We ran r²SCAN+rVV10 on amorphous Sn51Zn18In17Ga14 oxide (remark: a learned potential made the glass; this method failed its lab check; its conductivities tend to be low) and found that its diffuson thermal conductivity (Allen-Feldman) at room temperature is 0.813 W/m·K and its thermal diffusivity a (T = 300 K) is 0.322 mm²/s.
When non-crystalline 62.6SiO2-25.7ZrO2-11.7B2O3 (mol%) is calculated with r²SCAN+rVV10 (remark: a learned potential made the glass; this method failed its lab check; its conductivities tend to be low), the diffuson thermal conductivity (Allen-Feldman) at room temperature is 0.678 W/m·K and the thermal diffusivity a (T = 300 K) is 0.375 mm²/s.
We ran r²SCAN+rVV10 on non-crystalline 82Ta2O5-18Al2O3 (mol%) (remark: a learned potential made the glass; this method failed its lab check; its conductivities tend to be low) and found that its diffuson thermal conductivity (Allen-Feldman) at room temperature is 0.682 W/m·K and its thermal diffusivity a (T = 300 K) is 0.309 mm²/s.
We ran r²SCAN+rVV10 on non-crystalline 62.2ZnO-26.7SiO2-6.7In2O3-4.4Ga2O3 (mol%) (remark: a learned potential made the glass; this method failed its lab check; its conductivities tend to be low) and found that its diffuson thermal conductivity (Allen-Feldman) at room temperature is 0.667 W/m·K and its thermal diffusivity a (T = 300 K) is 0.274 mm²/s.
When non-crystalline 58.7Al2O3-41.3SiO2 (mol%) is calculated with r²SCAN+rVV10 (remark: a learned potential made the glass; this method failed its lab check; its conductivities tend to be low), the diffuson thermal conductivity (Allen-Feldman) at room temperature is 1.21 W/m·K and the thermal diffusivity a (T = 300 K) is 0.543 mm²/s.
We ran r²SCAN+rVV10 on non-crystalline 57.3Ta2O5-38.7SiO2-4Al2O3 (mol%) (remark: a learned potential made the glass; this method failed its lab check; its conductivities tend to be low) and found that its diffuson thermal conductivity (Allen-Feldman) at room temperature is 0.584 W/m·K and its thermal diffusivity a (T = 300 K) is 0.293 mm²/s.
When non-crystalline 46Ta2O5-35SiO2-19TiO2 (mol%) is calculated with r²SCAN+rVV10 (remark: a learned potential made the glass; this method failed its lab check; its conductivities tend to be low), the diffuson thermal conductivity (Allen-Feldman) at room temperature is 0.650 W/m·K and the thermal diffusivity a (T = 300 K) is 0.312 mm²/s.
When amorphous Al61Mg17Ge14Si8 oxide is calculated with r²SCAN+rVV10 (remark: a learned potential made the glass; this method failed its lab check; its conductivities tend to be low), the diffuson thermal conductivity (Allen-Feldman) at room temperature is 1.25 W/m·K and the thermal diffusivity a (T = 300 K) is 0.520 mm²/s.